| compound | space group | theory | volume per atom [Å³/atom] |
|---|---|---|---|
| InHf6N4 | R-3m | GGA-PBEsol | 14.2 |